{"compound": "ferroelectric o-phase (Pca21) Hf0.5Zr0.5O2 (111) layer between two grounded Ru (0001) contacts", "system": "6 cation planes thick, ordered alloy, hcp Ru strained to fit the film, abrupt single-domain model, polarization counted from cubic fluorite, with Sc in place of all the outermost cations and 1/2 O removed for each outermost cation at its top interface, polarized toward the top interface, at the interface that the polarization points away from", "method": "r²SCAN+rVV10", "remark": "not checked against measurements", "Hf(film)–Ru(electrode) contacts per unit interface area [per nm²]": 15.5, "minimum d(Hf–Ru) across the interface (film Hf, electrode Ru) [Å]": 3.00, "interatomic distance averaged over Hf(film)···Ru(electrode) contacts [Å]": 3.43}